First-principles data

| Compound | Case | Theory | Remark | Result |
|---|---|---|---|---|
| amorphous SiO₂ with 4.1 OH/nm² | reaction O-H* + Hf(NO3)4 → O-Hf(NO3)3* + HNO3 at a full inhibitor layer of (dimethylamino)trimethylsilane (bound by SiMe3(NMe2) + H* → SiC3H9* + C2H7N; 2.8 per nm²), less one molecule per cell,, 10 Pa gas pressure, 1.45 nm² cell | transition-state theory on rev-vdW-DF2//r2SCAN+rVV10 | not checked against measurements; one patch of a glass that a learned potential made; the slab has a lower form; with estimated vibrations | Arrhenius activation energy referenced to the adsorbed state at 250 °C 0.35 eV; log10[k(250 °C)/s⁻¹] for the adsorbed precursor state reacting 9.7; log10 of the rate constant of the reverse reaction in s⁻¹ at 250 °C 12.5; Arrhenius activation energy for desorption of the gaseous product at 250 °C 0.66 eV; log10 k_des (k_des in s⁻¹) for the gaseous product at 250 °C 11.6; decadic logarithm of the reaction probability per incident molecule at 250 °C -4.1 |
| (0001) surface of β-Si₃N₄ with 6.0 OH and 6.0 NH groups per square nanometre | reaction O-H* + HfCp2Cl2 → O-Hf(C5H5)2Cl* + HCl (HfCp2Cl2 = dichlorobis(cyclopentadienyl)hafnium), 10 Pa gas pressure, 1.50 nm² cell | transition-state theory on ωB97M-V//r2SCAN+rVV10 | r2SCAN+rVV10 missed its lab check on sticking probabilities; the saddle may be that of another motion; the slab has a lower form | Arrhenius activation energy referenced to the adsorbed state at 250 °C 0.71 eV; log10[k(250 °C)/s⁻¹] for the adsorbed precursor state reacting 6.1; log10 of the rate constant of the reverse reaction in s⁻¹ at 250 °C 10.4; decadic logarithm of the reaction probability per incident molecule at 250 °C -4.1 |
| Ru(0001) with O adatoms occupying 25% of the hcp hollow sites in a (2×2) array | reaction Ru(tmm)(CO)3 → C7H5O3Ru* + H* (by C-H scission, on the surface's metal atoms; Ru(tmm)(CO)3 = tricarbonyl(trimethylenemethane)ruthenium), 10 Pa gas pressure, 1.01 nm² cell | transition-state theory on r2SCAN+rVV10 | this method missed its lab check on sticking probabilities | Arrhenius activation energy referenced to the adsorbed state at 250 °C 1.11 eV; lg(A/s⁻¹) for the forward reaction of the adsorbed reactant, T = 250 °C 14.1; log10[k(250 °C)/s⁻¹] for the adsorbed precursor state reacting 3.5; log10 of the rate constant of the reverse reaction in s⁻¹ at 250 °C 9.2; decadic logarithm of the reaction probability per incident molecule at 250 °C 0.0 |
| amorphous Al₂O₃ with 7.2 OH/nm² | reaction Mo(CO)6 → Mo(CO)5* + CO at a full inhibitor layer of 2,2,6,6-tetramethyl-3,5-heptanedione (enol) (bound by Hthd + OH* → C11H19O2* + H2O; 1.8 per nm²), less one molecule per cell,, 10 Pa gas pressure, 1.11 nm² cell | transition-state theory on r2SCAN+rVV10 | not checked against measurements; one patch of a glass that a learned potential made; the slab has a lower form; with estimated vibrations | Arrhenius activation energy referenced to the adsorbed state at 250 °C 1.12 eV; lg(A/s⁻¹) for the forward reaction of the adsorbed reactant, T = 250 °C 11.8; log10[k(250 °C)/s⁻¹] for the adsorbed precursor state reacting 0.9; log10 of the rate constant of the reverse reaction in s⁻¹ at 250 °C 6.0; decadic logarithm of the reaction probability per incident molecule at 250 °C -9.4 |
| W (110), bare | reaction Mo(NtBu)2(NMe2)2 → Mo(NtBu)2(NMe2)* + NMe2* (Mo(NtBu)2(NMe2)2 = bis(tert-butylimido)bis(dimethylamido)molybdenum) at a full inhibitor layer of ethanol (bound by EtOH → C2H5O* + ½ H2; 6.7 per nm²), less one molecule per cell,, 10 Pa gas pressure, 1.48 nm² cell | transition-state theory on rev-vdW-DF2//r2SCAN+rVV10 | not checked against measurements; its electronic state is in doubt; the reference layer relaxed to a lower form; with estimated vibrations | Arrhenius activation energy referenced to the adsorbed state at 250 °C 2.97 eV; log10[k(250 °C)/s⁻¹] for the adsorbed precursor state reacting -19.3; lg(rf / s⁻¹) per site, reverse reaction excluded, T = 250 °C -29.3 |
| amorphous HfO₂ with 6.7 OH/nm² | reaction C6H11O* + H2O → C6H12O + OH* at a full inhibitor layer of 3-hexyne (bound by hexyne + H* → C6H11*; 2.5 per nm²), 10 Pa gas pressure, 1.19 nm² cell | transition-state theory on HSE06-D3(BJ)//r2SCAN+rVV10 | r2SCAN+rVV10 missed its lab check on layers' densities and losses; one patch of a glass that a learned potential made | Arrhenius activation energy referenced to the adsorbed state at 250 °C 0.82 eV; log10[k(250 °C)/s⁻¹] for the adsorbed precursor state reacting 4.9; log10 of the rate constant of the reverse reaction in s⁻¹ at 250 °C 12.9; Arrhenius activation energy for desorption of the gaseous product at 250 °C 0.56 eV; log10 k_des (k_des in s⁻¹) for the gaseous product at 250 °C 12.9; decadic logarithm of the reaction probability per incident molecule at 250 °C -4.5 |
| clean TiN(100) | reaction Hf(NMe2)4 → C8H23HfN4* + H* (by C-H scission, on the surface's metal atoms; Hf(NMe2)4 = tetrakis(dimethylamido)hafnium) at a full inhibitor layer of pyridine (bound by pyridine → C5H4N* + ½ H2; 4.5 per nm²), less one molecule per cell,, 10 Pa gas pressure, 1.78 nm² cell | transition-state theory on optB88-vdW//r2SCAN+rVV10 | not checked against measurements; a higher saddle may lie on the way; its electronic state is in doubt; with estimated vibrations | Arrhenius activation energy referenced to the adsorbed state at 250 °C 2.24 eV; log10[k(250 °C)/s⁻¹] for the adsorbed precursor state reacting -13.7 |